SrBi3 [Pm-3m] by anisotropic Eliashberg theory in r2SCAN → superconducting temperature by anisotropic Eliashberg theory in r2SCAN 4.9 K [experiment: superconducting temperature 5.62 K (L1_2)]
Sn₂Na₂Rb₂Sb₂BrCl [R3m], temperature: 600, bands: hse06, carriers: electrons, doping: 19 by strained cells' stresses (r2SCAN) → longitudinal modulus, as AMSET was given it 39 GPa
IrTe₃ [Pca2₁], gap: HSE06, wavelength: 365, period: 100, width: 30, height: 150 by Meep, on r2SCAN+rVV10 → wire-grid extinction ratio at 365 nm 43.2 dB, wire-grid transmittance at 365 nm 62 %
MoO₃ [Ama2], carriers: holes by PBEsol, with HSE06's band energies → hole mobility from full matrix elements, along the best axis 13 cm²/(V s), weighted hole mobility, the mobility times the density-of-states mass to the power 3/2 80 cm²/(V s), momentum relaxation time of holes 7 fs, size of the Seebeck coefficient with 10¹⁸ holes per cm³, by that model 640 μV/K, holes' density-of-states mass on HSE06's bands 4.85 mₑ
Ir₂RhNi₂ [Cmcm] by r²SCAN → ratio of the second-greatest to the greatest of the three principal plasma energies 0.92, share of sunlight that a flat surface absorbs 27 %, transmittance of daylight through a film 10 nm thick 12 %, plasmonic quality −ε1/ε2 at 633 nm 0.48, reflectance at 633 nm 71 %, contrast of the reflectance between polarisations at 633 nm 4 points
Ti₂Sc₂O₇ [Cm] by r²SCAN → volume 12 Å³ per atom
CaCO3 [C2], (30-1) surface by r²SCAN → surface energy 0.5 J/m² [experiment: CaCO3 (R-3c): surface energy 0.23 J/m² (single crystal, solid-vapour)]
(112)-oriented Hg₂AgPd₅ surface [I4/mmm] by r²SCAN → surface energy 1.3 J/m²
Zr₆ScN₈ [Fm3̄m] by r2SCAN, from the optical spectrum → plasma energy of the free electrons 5.44 eV
SiC₇ [P4̄3m] by r²SCAN → net moment 0.0 μB per atom
Mg₂AgLuS₄ [Cmmm] by r2SCAN+rVV10 → bulk modulus 81 GPa
La₂PbS₄ [I4̄2d], wavelength: 193 by HSE06 with independent particles, at long wavelengths → long-wave refractive index by independent particles on HSE06's bands 2.76, long-wave birefringence by independent particles on HSE06's bands 0.041
DyTaN2 [P63/mmc], (10-10) surface by r²SCAN → work function 3.0 eV
AlSb, temperature: 600, bands: hse06, carriers: electrons, doping: 19 by AMSET without the carriers' screening of phonons (r2SCAN's bands fitted to HSE06's, with spin-orbit coupling) → Seebeck coefficient with 10¹⁹ electrons per cm³ at 600 K by AMSET -421 μV/K, peak power factor with electrons at 600 K by AMSET 74.9 μW/(cm K²), peak power factor with electrons at 600 K by AMSET along the best axis 74.9 μW/(cm K²), ratio of the best axis's peak power factor with electrons at 600 K by AMSET to the worst axis's at that doping 1.0, peak figure of merit with electrons at 600 K for an assumed lattice 1.62
Fe₂O₃CF₄ [P2₁/c] by r2SCAN+U+rVV10 → density 3.08 g/cm³, energy above competing phases 82 meV/atom
Ta₂PbO₆ [C2/c] by HSE → theoretical band gap 4.5 eV
(101̄4)-oriented AlGe₂Si₂As surface [P3m1] by r²SCAN (remark: may be polar) → surface energy 1.3 J/m²
Sc₃LuLi₄C₂O₄ [C2/m] by r²SCAN → static permittivity 40
BeNiV₆ [Pm3̄] by r²SCAN → energy of formation -0.1 eV per atom
NbKO₃ [Cc] by r²SCAN → electronic permittivity 4.35, lowest optical vibration at Γ 63 cm⁻¹, highest vibration at Γ, with the longitudinal shift 857 cm⁻¹, mean frequency of the polar vibrations 114 cm⁻¹ [experiment: NbKO3 (Amm2): electronic permittivity 4.69]
Tl2AgAuGe2Te6 [C2/c] by r²SCAN → shear modulus 8 GPa, Young's modulus 20 GPa
Zr₂S [P6₃/mmc] by r2SCAN, for the best-conducting or the mean polarisation (remark: above a zero of ε1 at 0.57 eV that is too damped to count) → energy of the lowest plasmon for the best-conducting or the mean polarisation 6.38 eV
Ga₁₂HgCs₄Sb₆P₄ [I4̄2m] by r²SCAN → net moment 0.0 μB per atom
Cu₂Ti₂B₃ [Cmcm] by r²SCAN → volume 10 Å³ per atom